{"formula": "CaFe2O4-type magnesium aluminum oxide", "case": "hole carriers", "xc": "HSE06 + SOC", "Seebeck coefficient (1e+18 cm⁻³ doping, 600 K) [μV/K]": 816, "Seebeck coefficient (1e+19 cm⁻³ doping, 600 K) [μV/K]": 618, "Seebeck coefficient (1e+20 cm⁻³ doping, 600 K) [μV/K]": 420, "Seebeck coefficient (1e+21 cm⁻³ doping, 600 K) [μV/K]": 223}
{"formula": "Ag9BS6", "sg": "P1, #1", "case": "hole carriers", "xc": "r2SCAN + SOC", "remark": "The undoped crystal's own electrons and holes change the coefficient by 10 μV/K or more up to 10¹⁸ per cm³ at 600 K and up to 10¹⁹ at 900 K, and the second set's often at heavier doping and lower temperature too. Those values, of which some even have their sign reversed, hang on the gap, and on giving electrons and holes the same relaxation time. r2SCAN usually makes a gap too narrow. HSE06 gives these bands a gap of 1.17 eV", "Seebeck coefficient (1e+18 cm⁻³ doping, 600 K) [μV/K]": 547, "Seebeck coefficient (1e+19 cm⁻³ doping, 600 K) [μV/K]": 523, "Seebeck coefficient (1e+20 cm⁻³ doping, 600 K) [μV/K]": 330, "Seebeck coefficient (1e+21 cm⁻³ doping, 600 K) [μV/K]": 149}